Simulation summary

r²SCAN predicts that TlRhS$_2$ [R$\bar{3}$m] has a formation energy of -0.5 eV atom⁻¹.

r2SCAN+rVV10 gives NbSn$_3$ [Cmce] a formation energy of 0.0 eV atom⁻¹.

r2SCAN+rVV10 predicts that EuAl$_2$Ge$_2$ [P$\bar{3}$m1] has a formation energy of -0.5 eV atom⁻¹.

r2SCAN+rVV10 gives Ba$_2$ZnBiN [P2$_1$/m] a formation energy of -0.8 eV atom⁻¹.

r²SCAN predicts that CaSeO$_4$ [Cmce] has a formation energy of -1.8 eV atom⁻¹. Experiment gives CaSeO4 (phase not stated) a formation enthalpy of -265.25 kcal/mol (298 K).

r²SCAN gives NaGe$_2$N$_3$ [Cc] a formation energy of -0.2 eV atom⁻¹.

r²SCAN predicts that YCuTe$_2$ [Pnma] has a formation energy of -1.1 eV atom⁻¹.

r²SCAN predicts that CuBS2 [I-42d] has a formation energy of -0.4 eV atom⁻¹.